With rev-vdW-DF2, we obtain for an ordered monolayer of the thiol C6H6S (R-SH → RS* + H*, R = phenyl, H* on a surface anion) on clean rutile GeO2 (110) surface (molecular coverage 3.74 nm⁻², 2 per periodic cell) (remark: this kind of calculation missed its lab check; sensitive to the slab's thickness) a monolayer thickness (from the uncoated surface's top atom to the molecules', not counting H) of 4.6 Å.
With rev-vdW-DF2, we obtain for the band of the Si-N stretch of NH2 bonded to Si (mixed with the motion of the slab's own bonds; the higher in wavenumber of 2 such; 3 modes per cell) at the reacting site after the step Ru(dmbd)(CO)3 → Ru(dmbd)(CO)2* + CO (dmbd = 2,3-dimethylbutadiene) on β-Si3N4(0001) with NH2 and NH coverages of 6.0 and 6.0 nm⁻² (computational cell 1.5 nm² in area) (remark: such values missed their lab check in r2SCAN+rVV10; the product may have lower forms) a harmonic wavenumber (intensity-weighted mean) of 850 cm-1.
Calculations on the reaction [CH3][N]1[SiH]2[N]([CH3])[C]12[CH3]* → [CH3][N]1[Si]2[N]([CH3])[C]12[CH3]* + H* on Co(0001) with harmonic transition-state theory on rev-vdW-DF2 (remark: this method missed its lab check on barriers; it probably has a faster way to split) yield a log10 of the backward rate constant in s⁻¹ (300 °C, per site at unit coverages) of 10.9 and a log10 of the reaction probability per collision from the gas (300 °C) of 0.0.
With harmonic transition-state theory on rev-vdW-DF2, we obtain for TaF5(ads) → TaF4(ads) + F(ads) on Si-terminated TaSi2(10-12) at an F precoverage of 15.7 nm⁻² (slab area 1.53 × 10⁻¹⁴ cm² per cell) (remark: this method missed its lab check on clean surfaces' barriers; the layer has a lower arrangement that the search missed; the surface itself rearranges; counts from the reactant's rearranged layer; the search may have missed a lower arrangement of the layer; may include a further rebuilding of the surface; any barrier to entering the layer is left out; may be too fast, as any rise to the separated fragments isn't counted) a log10 of the reaction probability per collision from the gas (300 °C, if the layer doesn't block it) of -4.4.
With rev-vdW-DF2, we obtain for Ru(CO)4 adsorbed on Ru(0001) precovered with 3.9 CO per nm² (1.02 nm² cell) (remark: this method missed its lab check on clean surfaces; a ligand is bound by another atom than usual; an adsorbed state may be short-lived; it may split as it lands) a change in adsorption energy from the clean surface (positive if weaker) of 0.09 eV.
Calculations on the reaction Hf(CF3COO)3* + Cl* → Hf vacancy + HfCl(CF3COO)3(g) at a top Hf atom (originally bonded to 4 O and 3 Cl) on chlorinated (-111) facet of m-HfO2 carrying 9.2 Cl per square nanometre (periodic surface cell, 1.31 nm² in area) with rev-vdW-DF2//r2SCAN+rVV10 (remark: not checked against measurements; includes the strain of a crowded layer; may include a rearrangement of the surface) yield a desorption energy of the etch product of 2.57 eV.
Calculations on an In atom (bonded to 5 O; 3.73 Å from the defect) at an O vacancy with one H 3.1 Å away (charge -1; as H on metal; the missing O was bonded to 4 In; the metals nearest to the vacant site are In at 1.7 Å, In at 1.9 Å, In at 2.2 Å, In at 3.1 Å and In at 3.7 Å) in amorphous In-Ga-Zn oxide (In:Ga:Zn = 10:1:1) with HSE06 on r2SCAN geometries (remark: such values missed their lab check, which had only other elements; a learned potential made the glass; it may ionize in a larger cell; metals trap two of the electrons, and in HSE06 such forms are almost never as stable as charge +1) yield a quadrupole coupling C_Q of ¹¹⁵In of -102 MHz.
Calculations on a Ga atom (neighbours O at 1.87, 1.93, 1.97 and 1.99 Å; H at 1.63 Å; nearest metal Ga at 3.02 Å; 1.63 Å from the defect) at interstitial H (charge -1; as H on metal; nearest metals Ga at 1.6 Å, Ga at 1.8 Å, Ga at 2.8 Å, Ga at 2.9 Å and Ga at 3.0 Å) in amorphous form of Ga2O3 with r2SCAN ΔSCF (remark: not checked against measurements; a learned potential made the glass; usually not the lowest form at this charge; without the cell's charged background, about 0.2 eV higher per unit of positive charge) yield a core-level Ga 2p binding-energy shift (relative to its element's mean in the defect-free film) of -0.45 eV.
Calculations on a (Al2Ga)≡N• dangling bond near the SiO2/polar Al0.25Ga0.75N interfaces (0.8 Å into the Al0.25Ga0.75N from interface 2, the N face, (000-1), of Al0.25Ga0.75N against SiO2, total charge 0, reaction: N-H → bare N + H on a nearby anion) with HISS (remark: one path at one site in one model; the end is hardly a minimum; not checked against measurements) yield a reverse barrier of 0.07 eV and a reaction energy (final less initial state) of 1.19 eV.
With binary-encounter-Bethe (BEB) theory on G0W0 levels//ωB97X-D3(BJ), we obtain for gaseous Ru(allyl)Br(CO) (name: (allyl)bromo(carbonyl)ruthenium) (remark: not checked against measurements) a total electron-impact ionization cross section at 70 eV of 21.3 Å², a total electron-impact ionization cross section at 100 eV of 20.7 Å², a total electron-impact ionization cross section at 200 eV of 16.5 Å², a total electron-impact ionization cross section at 500 eV of 9.72 Å² and a total electron-impact ionization cross section at 1000 eV of 5.90 Å².
With DFT-r2SCAN, we obtain for interstitial He in Ni2Si (Pnma) (most stable site, He next to 2 Ni, host Ni displaced off the lattice sites) a vibrational energy ħω of He in the fixed host (lowest of three modes) of 67 meV, a vibrational energy ħω of He in the fixed host (middle of three modes) of 70 meV and a vibrational energy ħω of He in the fixed host (highest of three modes) of 111 meV.
Calculations on the reaction GaCl3(g) → GaCl2* + Cl* (dissociative adsorption; GaCl2 goes to the Al atom and Cl to the N atom) at two bonded surface atoms (bare Al and bare N) on bare (11-20) face of AlN (simulation box cross-sectional area: 1.07 nm2) with r2SCAN+rVV10 (remark: charges from the smooth valence density) yield a Bader charge of the reacting N atom at the transition state of -1.68 e, a Bader charge of the reacting Al atom at the transition state of 2.41 e, a Bader charge of the reacting Ga atom at the transition state of 0.79 e and a Bader charge of the reacting Cl atom at the transition state of -0.33 e.
Calculations on the ligand transfer F* + Si(CH3)3(NMe2) → NMe2* + SiF(CH3)3, which hands NMe2 to a top Hf atom (originally bonded to 6 F) on amorphous HfF4 (1.39 nm² cell) with HSE06-D3(BJ)//r2SCAN+rVV10 (remark: not checked against measurements; one site of one small amorphous model) yield an adsorption energy before reaction (negative if bound) of -1.56 eV, a reaction energy (from the separated reactants to the separated products) of -0.25 eV, a reaction energy (from the separated reactants to the adsorbed products, before desorption) of -0.97 eV and a desorption energy of the gaseous product of 0.72 eV.
With r2SCAN+rVV10, we obtain for the reaction Se-Se + H2S → Se-SH + H-Se of one molecule with one Se-Se bond in amorphous GeSe2 network (at one 2.36 Å bond picked as typical, with the attacked Se bonded to 1 Se and 1 Ge, and the leaving Se to 1 Ge and 1 Se at an angle of 98° to the bond, in the product) (remark: a learned potential made the glass) a Bader charge of the attacked Se of -0.08 e, a Bader charge of the leaving Se of -0.16 e, a Bader charge of the molecule's S of -0.13 e and a Bader charge of the transferred H of -0.04 e.
Calculations on a Si atom (bonded to 2 O at 1.64 to 1.69 Å, 1 C at 1.86 Å and 1 Si at 2.48 Å; 1.5 Å from the defect's centre; 0.6 Å into the amorphous SiO2 from the interface) at an O vacancy (charge 0; 1.7 Å into the amorphous SiO2 from the interface) in a stack of SiO2 on (11-20)-oriented SiC (4H polytype) with HSE06 ΔSCF (remark: atoms' shifts narrowly missed their lab check; one small model of the interface; the frozen core made Si's shifts 12% too large in test molecules) yield a core-level Si 2p binding-energy shift (relative to the same atom without the defect) of -0.78 eV.
With RPBE at r2SCAN's lattice, we obtain for N on O's site next to Sr on La's site in rhombohedral LaAlO3 (R-3c) (charge +2, C1 symmetry, local vibrational mode: the 2nd highest of 3 found about its light atoms, mainly a stretch of O-N) (remark: its lab check passed, but had no case like this) a harmonic wavenumber of 872 cm-1.